CdPb$_4$Se$_2$Te$_3$ [#160] by r2SCAN (remark: doubtful) -> average electron effective mass 0.18 m₀
MgSrSF$_2$ [#99] by AM05 -> average electron effective mass 0.40 m₀
Bi$_3$Al$_3$Cd$_2$ZnTe$_3$ [#8] by HSE06 -> average electron effective mass 0.04 m₀
GdYO2F2 [C2/m] by r2SCAN (remark: doubtful) -> average electron effective mass 4.25 m₀
ZnLiCsO$_2$ [#156] by LDA -> average electron effective mass 0.28 m₀
ScGe$_2$SbTe$_5$ [#8] by r2SCAN -> average electron effective mass 0.15 m₀
BiMg$_3$I$_3$ [#6] by PBEsol -> average electron effective mass 0.18 m₀
HgCd$_2$MgSe$_4$ [#38] by r2SCAN -> average electron effective mass 0.08 m₀
CaSrNH [#160] by r2SCAN-L -> average electron effective mass 0.71 m₀
Mg$_3$Pb$_3$Se$_5$Te [#156] by PBEsol -> average electron effective mass 0.73 m₀
BiCa$_2$I [#166] by HSE06 (remark: doubtful) -> average electron effective mass 0.20 m₀
Ca$_2$NaRbAsSb [#99] by LDA -> average electron effective mass 0.50 m₀
triclinic Li2Ga2SeSTe2 [#1] by LDA (remark: doubtful) -> average electron effective mass 0.24 m₀
Cd$_2$GeSiN$_4$ [#82] by LDA -> average electron effective mass 0.25 m₀
ZrAg$_2$K$_2$S$_4$ [#21] by SCAN+rVV10 -> average electron effective mass 0.42 m₀
CdMgSSe [#186] by AM05 -> average electron effective mass 0.15 m₀